Computed values

compound & space group & case & method & result \\
\hline
HgSn3SbP & Imm2 & - & r²SCAN+rVV10 & density 6.27 g/cm³; energy above competing phases 102 meV/atom; cohesive energy 2.84 eV/atom; states at Fermi level 0.19 per eV per atom \\
tetragonal CrCsK$_{2}$O$_{4}$ & I-42m & - & r²SCAN+U & density 3.44 g/cm³; energy above competing phases 29 meV/atom \\
monoclinic Li$_{5}$NbO$_{5}$ & C2/c & - & DFT (r2SCAN) & density 3.04 g/cm³; cohesive energy 5.01 eV/atom \\
rhombohedral Cu$_{4}$ErPt & R3m & - & DFT (r2SCAN) & density 11.56 g/cm³; energy above competing phases 44 meV/atom; states at Fermi level 0.52 per eV per atom \\
orthorhombic CaSiSr & Pnma & - & DFT (r2SCAN) & density 2.85 g/cm³; energy above competing phases -19 meV/atom; cohesive energy 3.40 eV/atom \\
tetragonal Cu$_{5}$Ga$_{2}$Pd & P-4m2 & - & DFT (r2SCAN) & density 9.29 g/cm³; energy above competing phases 35 meV/atom; cohesive energy 3.84 eV/atom; states at Fermi level 0.30 per eV per atom \\
A-site-ordered perovskite Cu$_{3}$NaO$_{12}$Ru$_{4}$ & - & - & DFT (r2SCAN) & density 6.69 g/cm³; energy above competing phases -6 meV/atom; cohesive energy 4.73 eV/atom; states at Fermi level 0.25 per eV per atom \\
Ba4Zr3O10 & I4/mmm & - & DFT (r2SCAN) & density 6.10 g/cm³; energy above competing phases 0 meV/atom; cohesive energy 6.66 eV/atom \\
Dy3Pd3Pb3H & P-62c & no spin & DFT (r2SCAN) & density 11.64 g/cm³; states at Fermi level 0.271 per eV per atom \\
TiAl3-type InPd$_{3}$ & I4/mmm & - & DFT (r2SCAN) & density 11.27 g/cm³; energy above competing phases 6 meV/atom; cohesive energy 4.17 eV/atom; states at Fermi level 0.34 per eV per atom \\
rhombohedral Cd$_{4}$S$_{5}$Zn & R3m & - & r²SCAN+rVV10 & density 4.70 g/cm³; energy above competing phases 24 meV/atom; cohesive energy 3.04 eV/atom \\
hexagonal AsPtSm & P6$_{3}$/mmc & - & DFT (r2SCAN) & density 11.09 g/cm³; energy above competing phases -67 meV/atom; states at Fermi level 0.26 per eV per atom \\
orthorhombic Cr$_{3}$Rh$_{5}$ & Amm2 & - & DFT (r2SCAN) & density 10.28 g/cm³; energy above competing phases 0 meV/atom; cohesive energy 4.86 eV/atom; states at Fermi level 0.80 per eV per atom \\
hexagonal aluminum monoselenide & P6$_{3}$/mmc & - & optB86b-vdW & density 3.50 g/cm³; energy above competing phases 1 meV/atom \\
ThHf2N3 & P-3m1 & - & DFT (r2SCAN) & density 13.19 g/cm³; energy above competing phases 16 meV/atom; cohesive energy 7.34 eV/atom; states at Fermi level 0.28 per eV per atom \\
cubic LiNiRuSi & F-43m & - & DFT (r2SCAN) & density 7.31 g/cm³; energy above competing phases -53 meV/atom; cohesive energy 4.80 eV/atom; states at Fermi level 0.31 per eV per atom \\